{"compound": "TiTaNbMn3", "space_group": "I4/mmm, tetragonal", "method": "LDA", "density of states within about 0.4 eV of the Fermi level [states/eV per atom]": 0.688, "largest spin moment on one atom [μB]": 0.004}
{"compound": "Zr2VCu3", "space_group": "R-3m, rhombohedral", "method": "PBEsol", "net moment [μB per atom]": 0.2}
{"compound": "MgSc3Fe8", "space_group": "R3m, rhombohedral", "system": "neutral Mg-on-Sc antisite defect (next to 12 Fe, 1 Mg and 3 Sc), 36-atom cell, from the pure elements", "method": "PBEsol", "defect formation energy [eV]": 1.2}
{"compound": "HfFe2Ge", "space_group": "Fm-3m, cubic", "method": "PBEsol", "volume [Å³ per atom]": 13}
{"compound": "Co3PdNi3", "space_group": "I4mm", "system": "(100) surface, 6.3 Å film", "method": "r2SCAN", "net moment [μB per atom]": 1.2}
{"compound": "KF", "space_group": "Pm-3m", "system": "O substituting for F, 1 in 16", "method": "AM05", "net spin moment of the cell [μB]": 1, "largest spin moment on one atom [μB]": 0.907}
{"compound": "TaIr7", "space_group": "Fm-3m, cubic", "system": "neutral vacancy on the Ir sublattice (next to 10 Ir and 2 Ta), 32-atom cell, Ta-rich", "method": "HSE06", "remark": "doubtful: it includes the strain energy of another functional's geometry", "defect formation energy [eV]": 2.4}
{"compound": "In2Ga2PAs3", "space_group": "Fmm2, orthorhombic", "method": "r2SCAN", "lattice constant a [Å]": 8.214, "lattice constant b [Å]": 8.239, "lattice constant c [Å]": 11.74}
{"compound": "ScBi2SbSe6", "space_group": "Cm, monoclinic", "system": "2D form, 1 layer", "method": "r2SCAN", "remark": "doubtful: it includes the strain energy of another functional's geometry", "energy of formation [eV per atom]": -0.7}
{"compound": "SnS", "space_group": "Cmc2_1, orthorhombic", "method": "HISS", "computed band gap [eV]": 1.6, "measured": "SnS (orthorhombic, Pnma): band gap 1.1 eV (approximate)"}
{"compound": "Pb2AsI", "space_group": "R3m, rhombohedral", "system": "neutral As interstitial, 28-atom cell", "method": "r2SCAN+SOC", "density of states within about 0.4 eV of the Fermi level [states/eV per atom]": 0.179}
{"compound": "LaNiAgSi2", "space_group": "P4/nmm, tetragonal", "system": "neutral vacancy on the La sublattice, 30-atom cell, from the pure elements", "method": "r2SCAN", "defect formation energy [eV]": 5.1}
{"compound": "Hf3MoRu2", "system": "(110) film, about 11 Å thick, with Fe for the outermost Ru", "method": "PBEsol", "density of states within about 0.2 eV of the Fermi level [states/eV per atom]": 1.071, "spin polarisation near the Fermi level [%]": -11.52, "largest spin moment on one atom [μB]": 1.320}
{"compound": "YAP (YAlO3)", "system": "La-on-Y substitution, 1 in 8", "method": "optB88-vdW", "remark": "doubtful: it includes the strain energy of another functional's geometry", "substitution energy [eV]": 0.6}
{"compound": "ZrTaW2C4", "space_group": "P2_1/m, monoclinic", "system": "(010) facet, 6.2 Å film", "method": "PBEsol", "surface energy [J/m²]": 3.1}
{"compound": "W4MoS6Te4", "system": "P substituting for S (site 2 of 6) in a sheet, 1 in 18", "method": "HSE06", "remark": "doubtful", "ionization potential [eV]": 5.2}
{"compound": "CaMg2La", "space_group": "Fm-3m, cubic", "system": "neutral vacancy on the Mg sublattice, 32-atom cell, from the pure elements", "method": "PBEsol", "defect formation energy [eV]": 1.1}
{"compound": "CaLa5Au6", "space_group": "Immm", "method": "r2SCAN-L", "density of states within about 0.4 eV of the Fermi level [states/eV per atom]": 0.866}
{"compound": "Ba2Sr3Ca", "space_group": "Amm2, orthorhombic", "method": "HSE06", "bulk modulus [GPa]": 10}
{"compound": "InAl3As2Sb2", "space_group": "Cm, monoclinic", "method": "PBEsol", "hole mass (harmonic mean over directions) [m_e]": 0.171, "shear modulus (Hill average) [GPa]": 29.09, "Young's modulus (Hill average) [GPa]": 74.68, "Poisson's ratio (Hill average)": 0.284, "Vickers hardness (empirical estimate) [GPa]": 4.392, "longitudinal speed of sound in a polycrystal [km/s]": 4.630}
{"compound": "Sr2TiO3F2", "space_group": "P4/nmm, tetragonal", "system": "(100) facet, 3.8 Å film", "method": "r2SCAN", "electron affinity [eV]": 2.0}
{"compound": "Ru5PdGa6", "space_group": "Immm, orthorhombic", "system": "(001) facet, 19.1 Å film", "method": "r2SCAN+rVV10+SOC", "work function [eV]": 4.8}
{"compound": "VCu2", "space_group": "Immm, orthorhombic", "method": "r2SCAN", "lattice constant a [Å]": 2.455, "lattice constant b [Å]": 3.879, "lattice constant c [Å]": 7.564, "density [g/cm³]": 8.209, "mean distance to the nearest neighbour [Å]": 2.455, "mean distance from V to its 12 nearest neighbours [Å]": 2.577}
{"compound": "MgMn2O8", "space_group": "P-3m1, trigonal", "system": "2D form, 2 layers", "method": "LDA+U", "remark": "doubtful", "mean electron mass [electron masses]": 3.70}
{"compound": "VPt5Ni6", "space_group": "Immm, orthorhombic", "system": "neutral vacancy on the Ni sublattice (next to 4 Ni, 6 Pt and 2 V), 36-atom cell, from the pure elements", "method": "PET-OMat-S (machine-learned potential)", "defect formation energy [eV]": 1.2}
{"compound": "Pd6SiSb2", "space_group": "P31m", "system": "As substituting for Sb, 1 in 12", "method": "HSE06", "density of states within about 0.4 eV of the Fermi level [states/eV per atom]": 0.269}
{"compound": "LuBiO3", "space_group": "Pnma", "method": "PBEsol", "volume [Å³ per atom]": 14}
{"compound": "CdSiP2", "space_group": "I-42d", "system": "(110) surface, 6.0 Å film", "method": "HSE06", "ionization potential [eV]": 5.8}
{"compound": "AgAl", "space_group": "Fmm2, orthorhombic", "system": "Cu-on-Ag substitution (site 2 of 4), 1 in 12", "method": "HSE06", "substitution energy [eV]": -0.1}
{"compound": "Sr2Mg3Ag2", "space_group": "C2/m, monoclinic", "method": "MS0", "density of states within about 0.4 eV of the Fermi level [states/eV per atom]": 0.525}
{"compound": "Pd3CuAgSb", "space_group": "Pm, monoclinic", "method": "r2SCAN", "remark": "doubtful: it includes the strain energy of another functional's geometry", "energy of mixing from Pd3Ag2Sb and Pd3Cu2Sb in the Cmmm structure [meV/atom]": 16.63}
{"compound": "zincblende GaP", "system": "Hf-on-Ga substitution, 1 in 16", "method": "r2SCAN", "remark": "doubtful: the moment doesn't fit the electron count, so bands are partly filled on this k-mesh", "net spin moment of the cell [μB]": 0.852, "largest spin moment on one atom [μB]": 0.278}